orthorhombic AlCuAgPt [No. 47], under biaxial strain of +1% in the (001) plane by PBEsol (remark: doubtful) → mean in-plane stress, positive in tension 2.013 GPa
rhombohedral GaIn3O6 [No. 146], (0001) biaxial strain, ε∥ = -3%, ε⊥ = 0 by PBE → mean in-plane stress, positive in tension -14.39 GPa
tetragonal Nb3Sr2BaO9 [No. 123], under biaxial strain of +0.8% in the (110) plane by PBEsol → mean in-plane stress, positive in tension 2.446 GPa
CoAg2Cu [P2/m], +1.6% biaxial strain in the (010) plane, other dimensions held by PBEsol (remark: doubtful) → mean in-plane stress, positive in tension 4.766 GPa
rhombohedral Sn3Hf3N8 [No. 166], (11-20) biaxial strain, ε∥ = +2%, ε⊥ = 0 by PBEsol → mean in-plane stress, positive in tension 8.585 GPa
α-Si3N4 [P31c], -1.5% biaxial strain in the (0001) plane by PBE → mean in-plane stress, positive in tension -7.215 GPa
orthorhombic SnIn3Cu2Au2 [No. 25], under biaxial strain of +1% in the (010) plane by PBE → mean in-plane stress, positive in tension 0.382 GPa
monoclinic Si3Ge3N8 [No. 6], under biaxial strain of +1.5% in the (010) plane by PBEsol → mean in-plane stress, positive in tension 6.872 GPa